Q: What does rVV10 give for WTeCl4 (P-1, No. 2)?
A: The heat of formation is -0.84 eV/atom.

Q: What does DFT (r2SCAN) give for TiTaNb2 (Fm-3m)?
A: The heat of formation is 0.04 eV/atom.

Q: What does DFT (r2SCAN) give for Al2NiCo2 (R3m, No. 160)?
A: The heat of formation is -0.34 eV/atom.

Q: What does PET-OMat-S (machine-learned potential) give for MgSi (Pnma, No. 62)?
A: The heat of formation is -0.04 eV/atom.

Task: estimate the DFT (r2SCAN) result for Mg4Hg2S3Se3 (P3m1, No. 156).
Answer: heat of formation -1.10 eV/atom

Q: What does TPSS give for ZnCoPtZr (I-4m2, No. 119) (remark: doubtful: it includes the strain energy of another functional's geometry)?
A: The heat of formation is -0.56 eV/atom.

Task: estimate the rVV10 result for Ga3ScSe2Te4 (R3m, No. 160).
Answer: heat of formation -0.47 eV/atom

Q: What does r2SCAN+rVV10 give for Al4Se3S3 (P1, No. 1)?
A: The heat of formation is -1.15 eV/atom.

Task: estimate the DFT (r2SCAN) result for Mo3N (P-6m2, No. 187).
Answer: heat of formation -0.09 eV/atom

Task: estimate the hybrid DFT (HSE06) result for Al5Cu (P-62m, No. 189).
Answer: heat of formation 0.03 eV/atom

Q: What does DFT (PBEsol) give for BaCa2ZnO4 (Cmmm)?
A: The heat of formation is -2.36 eV/atom.

Task: estimate the hybrid DFT (HSE06) result for YAgS2 (P-3m1).
Answer: heat of formation -1.50 eV/atom

Task: estimate the MACE-MPA-0+D3(BJ) (machine-learned potential) result for V4I3Br5 (Cm, No. 8) (remark: not the ground state).
Answer: heat of formation -0.90 eV/atom

Task: estimate the hybrid DFT (HSE06) result for TaTi2W3 (P4/mmm).
Answer: heat of formation 0.11 eV/atom

Q: What does SevenNet-l3i5 (machine-learned potential) give for LaPtGe2Sn (I4mm, No. 107)?
A: The heat of formation is -0.70 eV/atom.

Task: estimate the hybrid DFT (HSE06) result for Ba2SrTl2AsP3 (Cm).
Answer: heat of formation -0.74 eV/atom

Task: estimate the WC result for Nb4TaN5 (P-6m2, No. 187).
Answer: heat of formation -1.58 eV/atom

Task: estimate the GAM result for Y2CuSn (P4/mmm) (remark: doubtful: it relaxed to a cell whose proportions differ from the given one's by over 8%).
Answer: heat of formation -0.33 eV/atom

Task: estimate the PBEsol+D3(BJ) result for BiSnCu (F-43m, No. 216).
Answer: heat of formation 0.06 eV/atom

Task: estimate the DFT (r2SCAN) result for Mo3ZrB4 (Pmm2, No. 25).
Answer: heat of formation -0.60 eV/atom

Q: What does r2SCAN+rVV10 give for Zn4BeS5 (I-4m2, No. 119)?
A: The heat of formation is -1.06 eV/atom.

Q: What does DFT (PBEsol) give for ZnMo2Ti3 (Cmmm, No. 65)?
A: The heat of formation is -0.17 eV/atom.

Q: What does hybrid DFT (HSE06) give for GaSbTeO6 (P312, No. 149)?
A: The heat of formation is -1.02 eV/atom.

Task: estimate the PET-MAD-S 1.6 (machine-learned potential) result for AgRbSiF6 (P312, No. 149).
Answer: heat of formation -2.93 eV/atom